DFT-LDA predicts that tetragonal Mn2Zr2CGe2 (I4/mmm, tetragonal) has a total magnetic moment per atom of 0.3 Bohr magnetons per atom.
AM05 predicts that trigonal MnTiSb2 (P-3m1, trigonal) has a total magnetic moment per atom of 1.0 Bohr magnetons per atom.